formula  space group  case  functional  remark  result
cubic ZrN  Fm-3m  Ir diffusion by exchange with a vacancy, Zr-site substitutional–vacancy pair, vacancy also on the Zr site  DFT-r2SCAN  not checked against measurements  solute-vacancy binding energy (positive if they attract) 0.08 eV
aqueous-phase scission of the zirconium–oxygen bond in Zr(OH)3-OZr(OH)3 (a molecular model for ZrO2) by the F⁻ ion  -  explicit solvation by 2 further H2O, 1 mol dm⁻³ etchant, mechanism in which the metal first coordinates the new ligand  PBE0-D3(BJ)/SMD//B3LYP-D4  this method missed its lab check; the metal has fewer neighbors than in many solids, so may react far more easily than its film; the metal may hold too few waters; ωB97M-V's barriers on metals are below measured ones; forms with a further bridge, which can be much lower, were left out  Gibbs energy barrier at 25 °C (largest rise from the reactants or any minimum reached first) 46.0 kJ/mol; log10 of the Eyring rate per bond in s⁻¹ (25 °C, 1 mol/L of etchant) 4.7
α-cristobalite SiO2(101) with 4.9 single silanols per nm²  -  Ni atom (in C5H5Ni; bonded to 5 C, and to O of the surface) of the adsorbed product of the step O-H* + NiCp2 → O-Ni(C5H5)* + CpH, coverage 0.61 per nm²  r²SCAN on r²SCAN+rVV10 geometries  the product may have lower forms; less sure, as electrons probably drifted into a level that the hole pulls down  Bader charge of Ni (with the core hole, counting its charge) 0.87 e; local spin moment of Ni (with the core hole) 0.42 μB; adsorbate's gain of Bader electrons with the core hole (which overstates the charge transfer) 0.25
bond-breaking step CH3CH2I* → CH2CH2I* + hydrogen adatom on molybdenum (110) with a preadsorbed C6H6 density of 1.7 nm⁻²  -  1.75 nm² of surface per periodic cell  RPBE//rev-vdW-DF2  the clean surface's value is doubtful; the saddle is mainly another motion than the bond's breaking; a reactant or product has no intact minimum; the clean surface's cell may differ in width; further bonds break past the saddle  energy of the transition state less that on the clean surface, both relative to the gas 0.27 eV